First-principles data

| Compound | Space group | System | Method | Ti-site substitutional solution enthalpy of Bi [eV] | E_sol(Bi_Ti) at the solubility limit [eV] | Volume change per Bi atom substituting for Ti [Å^3] |
|---|---|---|---|---|---|---|
| Ti3N | R-3c, #167 | isolated Bi solute atom | LDA | 2.40 | 3.22 | 6.8 |